Formula, System, Theory, Remark, Result
amorphous InGaZnO₄ quenched at 3 K/ps, "O atom (bonded to 2 In and 1 Ga; 2.90 Å from the defect) at an O vacancy holding one H (charge +1; as H on metal; the missing O was bonded to 2 In and 1 Zn; nearest metals Zn at 2.1 Å, In at 2.1 Å, In at 2.1 Å, Ga at 3.0 Å and Zn at 3.5 Å)", LAK on r2SCAN geometries, such values missed their lab check; a learned potential made the glass, C_Q (e²qQ/h) of ¹⁷O 4.64 MHz
amorphous InGaZnO_x (In/Ga/Zn molar ratio 2/3/1), "O atom (bonded to 3 Ga; 2.62 Å from the defect) at an O vacancy holding one H (charge +1; as H on metal; the missing O was bonded to 1 In, 2 Ga and 1 Zn; nearest metals Ga at 2.0 Å, Ga at 2.2 Å, Zn at 2.2 Å, In at 2.6 Å and Ga at 2.9 Å)", DFT-r2SCAN, such values missed their lab check; a learned potential made the glass; includes a lasting rearrangement of the glass, C_Q (e²qQ/h) of ¹⁷O 6.01 MHz; quadrupole asymmetry parameter η 0.35
amorphous InGaZnO_x (In/Ga/Zn molar ratio 2/1/2), "O atom (bonded to 1 In, 1 Ga and 1 Zn; 3.86 Å from the defect) at interstitial H (charge -1; as a hydroxyl; nearest metals Zn at 2.5 Å, In at 2.6 Å, Ga at 2.6 Å, Zn at 2.6 Å and Zn at 2.7 Å)", DFT-r2SCAN, "such values missed their lab check; a learned potential made the glass; it may ionize in a larger cell; metals trap two of the electrons, and in HSE06 such forms are almost never as stable as charge +1", C_Q (e²qQ/h) of ¹⁷O 3.08 MHz; quadrupole asymmetry parameter η 0.14
amorphous In-Zn oxide (In:Zn = 1:1), "O atom (bonded to 3 In and 1 Zn; 3.57 Å from the defect) at an O vacancy (charge +2; the missing O was bonded to 3 In and 2 Zn; nearest metals In at 2.0 Å, In at 2.4 Å, Zn at 2.5 Å, Zn at 2.7 Å and In at 2.7 Å)", DFT-r2SCAN, such values missed their lab check; a learned potential made the glass, C_Q (e²qQ/h) of ¹⁷O -2.05 MHz; quadrupole asymmetry parameter η 0.17
In-Ga-O in the amorphous phase (In:Ga at. ratio 3:1), "O atom (bonded to 3 In; 3.34 Å from the defect) at an O vacancy holding one H (charge +1; as H on metal; the missing O was bonded to 3 In and 1 Ga; nearest metals In at 2.0 Å, In at 2.2 Å, In at 2.3 Å, Ga at 2.9 Å and In at 3.7 Å)", DFT-r2SCAN, such values missed their lab check; a learned potential made the glass, C_Q (e²qQ/h) of ¹⁷O 5.82 MHz; quadrupole asymmetry parameter η 0.33
In-Ga-O in the amorphous phase (In:Ga at. ratio 2:1), "O atom (bonded to 2 In and 1 Ga; 3.57 Å from the defect) at interstitial H (charge +1; as a hydroxyl; nearest metals Ga at 2.4 Å, In at 2.4 Å, Ga at 2.6 Å, Ga at 2.6 Å and In at 2.8 Å)", LAK on r2SCAN geometries, such values missed their lab check; a learned potential made the glass; includes a lasting rearrangement of the glass, C_Q (e²qQ/h) of ¹⁷O 4.60 MHz
amorphous InGaZnO_x (In/Ga/Zn molar ratio 10/1/1), "O atom (bonded to 3 In at 2.08 to 2.12 Å), quenched sample no. 2, free of defects", r2SCAN with semicore states, such values missed their lab check; a learned potential made the glass, C_Q (e²qQ/h) of ¹⁷O 4.98 MHz
amorphous In-Ga-Zn oxide (In:Ga:Zn = 3:1:1), "O atom (bonded to 4 In; 3.52 Å from the defect) at interstitial H (charge -1; as a hydroxyl; nearest metals In at 2.7 Å, In at 2.7 Å, In at 3.0 Å, In at 3.3 Å and In at 3.5 Å)", HSE06 on r2SCAN geometries, "such values missed their lab check; a learned potential made the glass; it may ionize in a larger cell; metals trap two of the electrons, and in HSE06 such forms are almost never as stable as charge +1", C_Q (e²qQ/h) of ¹⁷O 2.29 MHz
amorphous In-Ga-Zn oxide (In:Ga:Zn = 4:1:1), "O atom (bonded to 2 In, 1 Ga and 1 Zn; 2.53 Å from the defect) at an O vacancy holding one H (charge +1; as H on metal; the missing O was bonded to 3 In and 1 Ga; nearest metals In at 2.2 Å, In at 2.2 Å, In at 2.3 Å, Ga at 2.4 Å and In at 3.1 Å)", HSE06 on r2SCAN geometries, such values missed their lab check; a learned potential made the glass, C_Q (e²qQ/h) of ¹⁷O 4.79 MHz
amorphous Ga-Zn oxide (Ga:Zn = 1:5), "O atom (bonded to 1 Ga and 2 Zn; to 4 Zn without the defect; 2.65 Å from the defect) at an O vacancy holding two H (charge 0; as two H on metals; the missing O was bonded to 2 Ga and 1 Zn; nearest metals Ga at 1.7 Å, Zn at 1.9 Å, Ga at 2.9 Å, Zn at 3.4 Å and Zn at 3.6 Å)", DFT-r2SCAN, such values missed their lab check; a learned potential made the glass; includes a lasting rearrangement of the glass, C_Q (e²qQ/h) of ¹⁷O 4.40 MHz; quadrupole asymmetry parameter η 0.69
amorphous Ga-Zn oxide (Ga:Zn = 1:2), "O atom (bonded to 1 Ga and 3 Zn; 3.24 Å from the defect) at an O vacancy holding one H (charge -1; as H on metal; the missing O was bonded to 2 Ga and 2 Zn; nearest metals Ga at 1.8 Å, Zn at 2.6 Å, Zn at 2.8 Å, Zn at 3.3 Å and Zn at 3.4 Å)", DFT-r2SCAN, "such values missed their lab check; a learned potential made the glass; metals trap two of the electrons, and in HSE06 such forms are almost never as stable as charge +1; includes a lasting rearrangement of the glass; the sign means little, as η is near 1", C_Q (e²qQ/h) of ¹⁷O 2.50 MHz; quadrupole asymmetry parameter η 0.91
In-Ga-O in the amorphous phase (In:Ga at. ratio 1:1), "O atom (bonded to 3 In and 1 Ga; 3.43 Å from the defect) at interstitial H (charge +1; as a hydroxyl; nearest metals Ga at 2.4 Å, In at 2.6 Å, Ga at 2.9 Å, In at 3.0 Å and In at 3.2 Å)", DFT-r2SCAN, such values missed their lab check; a learned potential made the glass, C_Q (e²qQ/h) of ¹⁷O 3.38 MHz; quadrupole asymmetry parameter η 0.42
In₂O₃ in the amorphous phase, "O atom (bonded to 3 In; 3.18 Å from the defect) at an O vacancy holding one H (charge -1; as H on metal; the missing O was bonded to 3 In; nearest metals In at 1.4 Å, In at 1.9 Å, In at 2.3 Å, In at 3.1 Å and In at 3.8 Å)", LAK on r2SCAN geometries, "such values missed their lab check; a learned potential made the glass; metals trap two of the electrons, and in HSE06 such forms are almost never as stable as charge +1", C_Q (e²qQ/h) of ¹⁷O 4.18 MHz
amorphous InGaZnO_x (In/Ga/Zn molar ratio 4/2/3), "O atom (neighbours Ga at 1.94 Å (which has 5 O), Zn at 1.96 Å (4 O), In at 2.21 Å (6 O), In at 2.25 Å (5 O); 2.45 Å from the defect) at an O vacancy (charge 0; the missing O was bonded to 3 In and 1 Zn; nearest metals In at 1.9 Å, In at 2.2 Å, Zn at 2.3 Å, In at 2.3 Å and Zn at 3.2 Å)", LAK on r2SCAN geometries, "such values missed their lab check; a learned potential made the glass; it may ionize in a larger cell; the sign means little, as η is near 1", C_Q (e²qQ/h) of ¹⁷O 2.48 MHz; quadrupole asymmetry parameter η 0.94
amorphous InGaZnO_x (In/Ga/Zn molar ratio 1/2/1), "O atom (bonded to 2 In and 2 Zn; 3.00 Å from the defect) at an O vacancy (charge 0; the missing O was bonded to 3 In and 1 Ga; nearest metals In at 1.3 Å, Ga at 2.0 Å, In at 2.4 Å, In at 2.5 Å and Zn at 3.1 Å)", LAK on r2SCAN geometries, such values missed their lab check; a learned potential made the glass, C_Q (e²qQ/h) of ¹⁷O -1.83 MHz
In-Zn-O in the amorphous phase (In:Zn at. ratio 5:1), "O atom (bonded to 3 In and 1 Zn; 3.47 Å from the defect) at interstitial H (charge +1; as a hydroxyl; nearest metals Zn at 2.6 Å, In at 2.7 Å, Zn at 2.8 Å, In at 2.9 Å and In at 3.2 Å)", HSE06 on r2SCAN geometries, such values missed their lab check; a learned potential made the glass, C_Q (e²qQ/h) of ¹⁷O -1.14 MHz
amorphous InGaZnO_x (In/Ga/Zn molar ratio 2/1/1), "O atom (bonded to 2 In and 1 Ga at 1.91 to 2.09 Å), quenched sample no. 1, free of defects", LAK on r2SCAN geometries, such values missed their lab check; a learned potential made the glass, C_Q (e²qQ/h) of ¹⁷O 4.18 MHz
amorphous Ga-Zn oxide (Ga:Zn = 1:1), "O atom (bonded to 2 Ga and 1 Zn; 2.69 Å from the defect) at an O vacancy holding one H (charge -1; as H on metal; the missing O was bonded to 2 Ga and 2 Zn; nearest metals Ga at 1.5 Å, Ga at 1.6 Å, Zn at 1.9 Å, Zn at 2.4 Å and Zn at 2.9 Å)", LAK on r2SCAN geometries, "such values missed their lab check; a learned potential made the glass; metals trap two of the electrons, and in HSE06 such forms are almost never as stable as charge +1", C_Q (e²qQ/h) of ¹⁷O 4.53 MHz
In-Zn-O in the amorphous phase (In:Zn at. ratio 1:5), "O atom (bonded to 3 Zn; 2.86 Å from the defect) at an O vacancy holding one H (charge +1; as H on metal; the missing O was bonded to 4 Zn; nearest metals Zn at 2.0 Å, Zn at 2.1 Å, Zn at 2.2 Å, Zn at 2.6 Å and Zn at 3.6 Å)", LAK on r2SCAN geometries, such values missed their lab check; a learned potential made the glass; includes a lasting rearrangement of the glass, C_Q (e²qQ/h) of ¹⁷O 2.75 MHz
amorphous InGaZnO_x (In/Ga/Zn molar ratio 5/1/6), "O atom (bonded to 3 In and 1 Zn at 2.08 to 2.35 Å), quenched sample no. 1, free of defects", HSE06 on r2SCAN geometries, such values missed their lab check; a learned potential made the glass, C_Q (e²qQ/h) of ¹⁷O 3.70 MHz
amorphous InGaZnO_x (In/Ga/Zn molar ratio 2/1/3), "O atom (bonded to 1 In, 1 Ga and 2 Zn at 1.89 to 2.25 Å), quenched sample no. 1, free of defects", HSE06 on r2SCAN geometries, such values missed their lab check; a learned potential made the glass, C_Q (e²qQ/h) of ¹⁷O 3.41 MHz
amorphous InGaZnO_x (In/Ga/Zn molar ratio 1/3/6), "O atom (bonded to 1 In, 1 Ga and 2 Zn at 2.01 to 2.21 Å), quenched sample no. 4, free of defects", LAK on r2SCAN geometries, such values missed their lab check; a learned potential made the glass, C_Q (e²qQ/h) of ¹⁷O -2.17 MHz
amorphous In-Ga-Zn oxide (In:Ga:Zn = 2:2:1), "O atom (bonded to 3 In; to 4 In without the defect; 3.84 Å from the defect) at interstitial H (charge +1; as a hydroxyl; nearest metals Ga at 2.4 Å, Zn at 2.5 Å, Ga at 2.5 Å, Ga at 2.8 Å and In at 2.9 Å)", DFT-r2SCAN, such values missed their lab check; a learned potential made the glass; includes a lasting rearrangement of the glass, C_Q (e²qQ/h) of ¹⁷O 4.50 MHz; quadrupole asymmetry parameter η 0.11
amorphous InGaZnO_x (In/Ga/Zn molar ratio 1/3/2), "O atom (bonded to 2 Ga and 1 Zn at 1.82 to 1.97 Å) (the higher in coupling of 2 such), quenched sample no. 5, free of defects", LAK on r2SCAN geometries, such values missed their lab check; a learned potential made the glass, C_Q (e²qQ/h) of ¹⁷O 5.59 MHz
amorphous InGaZnO_x (In/Ga/Zn molar ratio 3/1/2), "O atom (bonded to 2 In and 1 Zn; to 2 In and 2 Zn without the defect; 2.47 Å from the defect) at interstitial H (charge +1; as a hydroxyl; nearest metals Zn at 2.5 Å, In at 2.5 Å, Zn at 2.7 Å, In at 2.8 Å and Ga at 3.5 Å)", HSE06 on r2SCAN geometries, such values missed their lab check; a learned potential made the glass; includes a lasting rearrangement of the glass, C_Q (e²qQ/h) of ¹⁷O 6.12 MHz
Ga-Zn-O in the amorphous phase (Ga:Zn at. ratio 5:1), "O atom (bonded to 3 Ga; 2.98 Å from the defect) at an O vacancy holding one H (charge -1; as H on metal; the missing O was bonded to 3 Ga; nearest metals Ga at 1.6 Å, Ga at 1.8 Å, Ga at 2.1 Å, Ga at 3.4 Å and Ga at 3.4 Å)", LAK on r2SCAN geometries, "such values missed their lab check; a learned potential made the glass; metals trap two of the electrons, and in HSE06 such forms are almost never as stable as charge +1", C_Q (e²qQ/h) of ¹⁷O 5.84 MHz
amorphous InGaZnO_x (In/Ga/Zn molar ratio 1/1/2), "O atom (bonded to 1 In and 3 Zn at 1.90 to 2.07 Å), quenched sample no. 4, free of defects", DFT-r2SCAN, such values missed their lab check; a learned potential made the glass, C_Q (e²qQ/h) of ¹⁷O -3.51 MHz; quadrupole asymmetry parameter η 0.69
amorphous InGaZnO_x (In/Ga/Zn molar ratio 1/1/4), "O atom (bonded to 1 Ga and 2 Zn; 3.35 Å from the defect) at an O vacancy holding one H (charge +1; as H on metal; the missing O was bonded to 1 In and 3 Zn; nearest metals Zn at 1.7 Å, Zn at 1.9 Å, In at 2.2 Å, Zn at 2.5 Å and Ga at 3.6 Å)", HSE06 on r2SCAN geometries, such values missed their lab check; a learned potential made the glass, C_Q (e²qQ/h) of ¹⁷O 5.07 MHz